## MgCo5(P2O7)4 (P1)
r²SCAN+U results
E_f: -2.08 eV/atom

## TbWC2 (Pnma)
r2SCAN results
E_f: -0.39 eV/atom

## Zr3Co2Ge3 (Cmcm)
r2SCAN results
E_f: -0.70 eV/atom

## Cu2SnP (Pmmn)
r2SCAN results
E_f: 0.02 eV/atom

## Ti2CoIr2CuAl2 (P-4m2)
r2SCAN results
E_f: -0.81 eV/atom

## ScPt3Si2 (C2/m)
r2SCAN results
E_f: -1.01 eV/atom

## Cs2KAu3Bi2 (R-3m)
r²SCAN+rVV10 results
E_f: -0.39 eV/atom

## RbNa2TaO4 (I-42m)
r2SCAN results
E_f: -2.45 eV/atom

## Sr2CuNpO6 (C2/m)
r²SCAN+U results
E_f: -2.83 eV/atom

## LaScSe2 (R3m)
r2SCAN results
E_f: -1.99 eV/atom

## Na14Mg2S9 (P-3)
r2SCAN results
E_f: -1.35 eV/atom

## LaPt2Sn2 (P21/m)
r2SCAN results
E_f: -0.99 eV/atom

## Ca3La (P4/nmm)
r2SCAN results
E_f: 0.01 eV/atom

## LiAcHf2N4 (Cmcm)
r2SCAN results
E_f: -1.68 eV/atom

## Sr2PdO4 (Pbam)
r2SCAN results
E_f: -1.98 eV/atom

## Tl2Mn2SnSe6 (C2/m)
r²SCAN+rVV10 results
E_f: -0.59 eV/atom

## Mg2MnCo5B2 (Pbam)
r2SCAN results
E_f: -0.09 eV/atom

## K2ReO3 (P63/mcm)
r2SCAN results
E_f: -1.85 eV/atom

## KCaNdCl6 (P-31c)
r²SCAN+rVV10 results
E_f: -2.63 eV/atom

## C10H14O5 (P-1)
r²SCAN+rVV10 results
E_f: -0.35 eV/atom

## Ba2NiPuO6 (Fm-3m)
r²SCAN+U results
E_f: -2.77 eV/atom

## KCuAsO4 (I-4)
r²SCAN+U results
E_f: -1.45 eV/atom

## C2H8Cl2CuN4 (C2/c)
r²SCAN+rVV10 results
E_f: -0.23 eV/atom

## Zr2TiPd4As4 (Pm)
r2SCAN results
E_f: -0.87 eV/atom

## C6H24B2CrN2 (C2/c)
r²SCAN+rVV10 results
E_f: -0.14 eV/atom

## FrHS2O7 (P-1)
r2SCAN results
E_f: -1.51 eV/atom

## WRuIr6 (P4/mmm)
r2SCAN results
E_f: -0.15 eV/atom

## MgAg4 (C2/m)
r2SCAN results
E_f: -0.08 eV/atom

## RuSbO4 (P2/c)
r2SCAN results
E_f: -1.27 eV/atom

## K3Cm(PO4)2 (P21/m)
r2SCAN results
E_f: -2.77 eV/atom

## Ti6NbRh5 (Immm)
r2SCAN results
E_f: -0.73 eV/atom

## TiNb2In2 (R-3m)
r2SCAN results
E_f: -0.09 eV/atom